First-principles data

w-AlN, complex formed by a substitutional Sc impurity at the Al site and an Al monovacancy (ScAl–VAl), charge -1, spin 1, about Cs symmetry, nucleus: Al with 4 N at 1.87 to 1.89 Å, 1.87 Å from the atom with the most spin, mean of 2 alike; r²SCAN on HSE06 geometries (remark: the isotropic part lacks core polarization); isotropic hyperfine parameter a for ²⁷Al: -14.7 MHz; b(²⁷Al) = (A∥ − A_iso)/2: 0.39 MHz
Langmuir–Hinshelwood step between Ru(hfac)* and O* forming Ru* and CF3C(O)2CHC(CF3)O* on Ru(0001), hfac: hexafluoroacetylacetonate; harmonic transition-state theory on RPBE//rev-vdW-DF2 (remark: the saddle is only one stage's, and another may be higher; the barrier may be far too high, as the path may not begin at the reactant's lowest pose; DFT didn't follow the whole path); 200 °C forward rate constant per site at unit coverages, log10(k/s⁻¹): -2.2; 300 °C forward rate constant per site at unit coverages, log10(k/s⁻¹): 0.4; 400 °C forward rate constant per site at unit coverages, log10(k/s⁻¹): 2.3; log10 of the site-normalized backward rate constant in s⁻¹ at unit coverages, 300 °C: 7.4
alpha-GaN, complex formed by a substitutional P impurity at the N site and Be at an interstitial site (P_N–Be_i), charge +1, spin 1/2, about Cs symmetry, nucleus: Ga with 3 N at 1.92 Å and 1 P at 2.24 Å, 4.3 Å from the atom with the most spin; HSE06 (remark: this charge is never the stable one); ⁶⁹Ga quadrupole coupling constant: 24.3 MHz; asymmetry parameter η: 0.09; net spin within the atom's Voronoi cell: 0.025 electrons; atomic s spin population ρs (PAW sphere): 0.009 electrons; atomic p spin population ρp (PAW sphere): 0.011 electrons; atomic d spin population ρd (PAW sphere): 0.002 electrons
a-GaZnO (Ga:Zn = 2:1), Ga atom (bonded to 4 O; 3.33 Å from the defect) at interstitial H (charge +1; as a hydroxyl; nearest metals Ga at 2.3 Å, Ga at 2.4 Å, Ga at 2.6 Å, Ga at 3.3 Å and Ga at 3.3 Å); HSE06 on r²SCAN geometries (remark: such values missed their lab check; a learned potential made the glass); ⁷¹Ga QCC (C_Q): -7.0 MHz
(NH2 + H)/Si(100)-(2×1) (one pair per dimer, all NH2 on one side of the row), F atom (in CHF2; bonded to C; accepting an H bond from N; one of 2 alike) of reacted CF2 (turned into CHF2 (with H from the slab, on N)), at a coverage of 0.85/nm²; PBEsol ΔSCF on r²SCAN+rVV10 geometries (remark: not checked against measurements; other products may be lower); F 1s BE shift (reference: F attached to C in CF2 vapor): -4.52 eV
the aqueous cleavage of the Si-Si bond of SiH3-SiH3 (a cluster model of silicon) by HF2⁻, 2 further explicit waters, etchant at 1 mol/L, associative path; ωB97M-V/SMD//B3LYP-D4 (remark: this method missed its lab check; the change with temperature is unreliable); overall free-energy barrier ΔG‡ (80 °C, largest climb from the reactants or any earlier minimum): 100.3 kJ/mol; log10 of the Eyring rate constant per bond (s⁻¹) at 80 °C and 1 M etchant: -2.0
a-GaZnO (Ga:Zn = 5:1), Ga atom (bonded to 5 O; 3.45 Å from the defect) at an O vacancy with one H 2.1 Å away (charge -1; as H on metal; the missing O was bonded to 3 Ga; the metals nearest to the vacant site are Ga at 1.5 Å, Ga at 1.7 Å, Ga at 2.5 Å, Ga at 3.5 Å and Zn at 3.5 Å); r²SCAN (remark: not checked against measurements; a learned potential made the glass; metals trap two of the electrons; without the cell's charged background, about 0.2 eV higher per unit of positive charge; with the core hole its sign may differ); Ga 1s binding energy shift without final-state effects, relative to the Ga average in the defect-free film: -0.45 eV; Ga 1s binding energy shift in the initial-state approximation, relative to the same atom without the defect: -0.25 eV
Ge vacancy near the interface of pseudomorphic Si0.5Ge0.5 on Si(001), 2.1 Å into the Si0.5Ge0.5 from interface 1, at a site bonded to 4 Si, Fermi level at the VBM of Si0.5Ge0.5, against Ge; HISS (remark: one site in one model; a nearby site is lower; a lower state of another sort isn't counted; not converged with the cell's size; not checked against measurements); defect formation energy in charge state -2: 5.47 eV
clean anatase TiO2(101) surface, C atom (bonded to 2 O and C) of intact adsorbed CF3COOH, at a coverage of 0.86/nm²; HSE06 ΔSCF on r²SCAN+rVV10 geometries (remark: not checked against measurements; less sure, as electrons probably drifted into a level that the hole pulls down); C 1s BE shift (reference: C attached to C and 2 O in CF3COOH vapor): -1.15 eV
amorphous Ga2O3, one Ar atom, at one cell's bottleneck, in a ring of 5 Ga and 5 O atoms, centred 1.67 Å from the nearest atom of the undisturbed glass, closest contact Ar to O 2.36 Å; PBE0-D3(BJ) on r²SCAN+rVV10 geometries (remark: not checked against measurements; a learned potential made the glass; bonds of the glass change; a lower path may be missing; the top is approximate, as no saddle converged); percolation barrier for permeation through the glass, measured from the free gas: 4.71 eV; diffusion barrier (highest point on the lowest-barrier path through the glass, relative to the lowest-energy site): 4.40 eV
amorphous InGaZnO_x (In/Ga/Zn molar ratio 2/1/3), Zn atom (neighbours O at 1.91, 1.92 and 2.09 Å; H at 1.67 Å; nearest metal Zn at 2.69 Å; 1.67 Å from the defect) at interstitial H (charge -1; as H on metal; nearest metals Zn at 1.7 Å, Zn at 1.7 Å, Zn at 2.5 Å, Zn at 2.7 Å and In at 3.0 Å); LAK ΔSCF on r²SCAN geometries (remark: not checked against measurements; a learned potential made the glass; usually not the lowest form at this charge; includes a lasting rearrangement of the glass; without the cell's charged background, about 0.2 eV higher per unit of positive charge); Zn 2p BE shift vs. mean Zn BE of the defect-free film: 0.21 eV
monolayer GaS on a polar monolayer of α-In2Se3-type Ga2Te3, 2×2 on √3×√3 cells, rotated by 30°, the polar layer strained to fit, as the polar layer's dipole switches from away from GaS to toward it; rev-vdW-DF2 with spin-orbit coupling (remark: not checked against measurements; rough, as the gap is nearly or fully closed); CBO change (GaS minus polar layer): -0.652 eV; change in the mean on-site electrostatic potential of GaS referenced to that of the polar layer: 0.626 V
HfO2 in Pca2_1, #29, complex formed by a substitutional La impurity at the Hf site and a substitutional Mg impurity at the Hf site (LaHf–MgHf), ground-state configuration in each charge state; HSE06 (remark: the pair may not be bound; not checked against measurements); (-/3-) transition level above the valence band: 1.76 eV; ∂(ε(-1/-3) − E_VBM)/∂P: 13 meV/GPa; d(EC − ET)/dp, -1/-3 level: -5 meV/GPa
bare WC(0001), ending in W, ordered monolayer of the phosphonic acid C8H19O3P (R-PO(OH)2 → RPO3H* + ½ H2, R = octyl); r²SCAN+rVV10 on rev-vdW-DF2 geometries (remark: this kind of calculation missed its lab check); energetically most favorable coverage on a per-molecule basis (out of 3.42, 3.9 and 4.55): 4.55 molecules/nm²
Ge(100)-p(2×2) + 9.4 I/nm², adsorbed on the bare buckled-dimer surface, reaction I(g) → I(surface), simulation cell with a 1.28 nm² cross-section parallel to the surface; HSE06//r²SCAN+rVV10 (remark: r2SCAN+rVV10 missed its lab check on metals; a rebuilt layer, which a real surface needn't reach); ΔEr averaged over coverage from 0 to this value: -1.92 eV
amorphous InGaZnO_x (In/Ga/Zn molar ratio 2/1/2), Zn atom (bonded to 4 O; 3.13 Å from the defect) at interstitial H (charge -1; as a hydroxyl; nearest metals In at 2.6 Å, In at 2.6 Å, Zn at 2.8 Å, In at 2.9 Å and Zn at 3.1 Å); r²SCAN (remark: such values missed their lab check; a learned potential made the glass; it may ionize in a larger cell; metals trap two of the electrons, and in HSE06 such forms are almost never as stable as charge +1); nuclear quadrupole coupling constant C_Q of ⁶⁷Zn: -25.6 MHz; electric field gradient asymmetry parameter: 0.34